Calculated properties

r2SCAN+rVV10 gives monoclinic ThPbTe3 (P21/m, no. 11) an E_above_hull of 19 meV atom⁻¹, a cohesive energy per atom of 4.42 eV atom⁻¹, a crystal density of 7.92 g/cc and an E_form (SOC) of -0.992 eV atom⁻¹.